With LDA on r2SCAN+rVV10 geometries, we obtain for the TiN/o-Hf0.5Zr0.5O2/TiN stack in short circuit ((001)-oriented Pca2_1 film, Ti-terminated (111) electrodes) (8 cation planes thick, ordered alloy, rock-salt TiN strained to fit the film, abrupt single-domain model, polarization counted from cubic fluorite, with V in place of all the outermost cations and 1/2 O added for each outermost cation at its top interface, polarized away from the top interface) (remark: the same calculation in HSE06 missed its lab check; some inner layers became distorted; sensitive to spin) an electron barrier (interface that the polarization points away from) of 1.89 eV, an electron barrier (interface that the polarization points toward) of 0.42 eV, a hole barrier (interface that the polarization points away from) of 2.10 eV and a hole barrier (interface that the polarization points toward) of 3.57 eV.